{"compound": "C1 Ta1", "space_group": "Fm-3m", "system": "Ar at a vacancy trap on the C sublattice, Ar coordination: 6 Ta + 12 C", "method": "r2SCAN+rVV10 on rescaled r2SCAN geometries", "remark": "not checked against measurements; the small cell strains the interstitial, raising its energy", "binding energy Eb between the vacancy and the Ar interstitial (zero-point vibrations omitted, positive if binding is favourable) [eV]": 5.06, "zero-point-corrected vacancy binding energy E_bind of interstitial Ar (ZPE from r2SCAN, positive when binding is favorable) [eV]": 5.07}